Simulation summary

YAg (110)/SiO₂ (110) (I4̄2d) stack / r2SCAN+rVV10 with HSE06 band edges (remark: this method failed a lab check: a barrier's change between two metals on one substrate) / electron barrier: 1.93 eV / hole barrier: 5.90 eV
Bi₂Ir₂O₇ (111)/hexagonal Si₃N₄ (0001) stack / r2SCAN+rVV10 with HSE06 band edges (remark: this method failed a lab check: a barrier's change between two metals on one substrate) / electron barrier: 5.11 eV / hole barrier: 0.68 eV
a-Al₂O₃–Ge interface / r2SCAN with hybrid band edges, after melting in r2SCAN (remark: this method failed its lab check) / electron barrier: 2.633 eV / hole barrier: 3.999 eV [lab value: the interface of Ge with Al2O3: conduction band offset 2.1 eV (Al2O3's edge is the higher, ALD film, internal photoemission)]
SrPd₂ (111)/Si₂N₂O (100) stack / r2SCAN+rVV10 with HSE06 band edges (remark: this method failed a lab check: a barrier's change between two metals on one substrate) / electron barrier: 3.89 eV / hole barrier: 2.76 eV
InAs (100)–MgGa₂ interface / r2SCAN with HSE06 band edges (remark: this method failed its lab check) / electron barrier: -0.65 eV / hole barrier: 0.90 eV
monolayer MoSe2 on Co(10-10) / r2SCAN+rVV10 with HSE06 band edges (remark: this method failed a lab check: a barrier's change between two contacts, against spectra) / electron barrier: 0.719 eV / hole barrier: 1.086 eV
Pm-3m NiAl(111) on Pnma GdGaO3(110) / r2SCAN+rVV10 with HSE06 band edges (remark: this method failed a lab check: a barrier's change between two metals on one substrate; 4f levels left out) / electron barrier: 2.04 eV / hole barrier: 3.78 eV
Ga₂AsSb (001)–Lu₃Si₅ interface / r2SCAN with HSE06 band edges (remark: this method failed a lab check: a barrier's change between two contacts on one III–V crystal; this method failed a lab check: a barrier's change between two nitrides or other such compounds on Si or Ge) / electron barrier: -0.11 eV / hole barrier: 0.52 eV
InAlAs₂ (001)–Zr₂Si interface / r2SCAN with HSE06 band edges (remark: this method failed its lab check) / electron barrier: 0.40 eV / hole barrier: 0.96 eV
MnAs (101̄1)/SiO₂ (001) (P4₁2₁2) stack / r2SCAN+rVV10 with HSE06 band edges (remark: this method failed a lab check: a barrier's change between two metals on one substrate) / electron barrier: 3.12 eV / hole barrier: 4.43 eV
MgB₂ (0001)/MnF₂ (100) stack / r2SCAN+rVV10 with HSE06 band edges (remark: this method failed a lab check: a barrier's change between two metals on one substrate) / electron barrier: 1.00 eV / hole barrier: 3.82 eV
Ta (100)/NaBr (100) stack / r2SCAN+rVV10 with HSE06 band edges (remark: this method failed a lab check: a barrier's change between two metals on one substrate) / electron barrier: 0.82 eV / hole barrier: 4.51 eV
Au (111) coating on LiF (110) / r2SCAN+rVV10 with HSE06 band edges / electron barrier: 6.98 eV
ML ZrSe₃ contacted by graphite / r2SCAN+rVV10 with HSE06 band edges (remark: this method failed a lab check: a barrier's change between two contacts, against spectra) / electron barrier: 0.381 eV / hole barrier: 0.843 eV
Cu₃Al (021)/BaCu₂S₂ (100) stack / r2SCAN+rVV10 with HSE06 band edges (remark: this method failed a lab check: a barrier's change between two metals on one substrate) / electron barrier: 1.37 eV / hole barrier: 0.66 eV
ML PtSe₂ contacted by NbS₂ / r2SCAN+rVV10 with HSE06 band edges (remark: this method failed a lab check: a barrier's change between two contacts, against spectra) / electron barrier: 1.575 eV / hole barrier: 0.167 eV
Ge (100)–V₃Si interface / r2SCAN with HSE06 band edges / electron barrier: 0.64 eV / hole barrier: 0.01 eV
Ni₂In₃ (0001)/BaSe₃ (100) stack / r2SCAN+rVV10 with HSE06 band edges (remark: this method failed a lab check: a barrier's change between two metals on one substrate) / electron barrier: 1.56 eV / hole barrier: 0.29 eV
P-3m1 PtSe2(0001) on P-4m2 AlGaAs2(112) [zincblende (110)] / r2SCAN+rVV10 with HSE06 band edges (remark: this method failed a lab check: a barrier's change between two metals on one substrate) / electron barrier: 1.10 eV / hole barrier: 0.65 eV
c-BN (001)–Ru₂B₃ interface / r2SCAN with HSE06 band edges (remark: this method failed its lab check) / electron barrier: 3.25 eV / hole barrier: 2.53 eV
HfB₂ (101̄1)/TbAsO₄ (110) stack / r2SCAN+rVV10 with HSE06 band edges (remark: this method failed a lab check: a barrier's change between two metals on one substrate; 4f levels left out) / electron barrier: 2.16 eV / hole barrier: 3.84 eV
hydrogen on an interstitial interface site of a TiSi(111) film on Si(001), 1.12×10¹⁴ atoms/cm² / HSE06 (remark: an idealized interface; the same calculation in r2SCAN failed its lab check) / electron barrier: 0.45 eV / hole barrier: 0.70 eV
YZn (100)/K₂HgO₂ (001) stack / r2SCAN+rVV10 with HSE06 band edges (remark: this method failed a lab check: a barrier's change between two metals on one substrate) / electron barrier: 0.89 eV / hole barrier: 2.40 eV
Pt3Sn(111) on HfO2(210) (polar orthorhombic hafnia structure) / r2SCAN+rVV10 with HSE06 band edges / electron barrier: 3.31 eV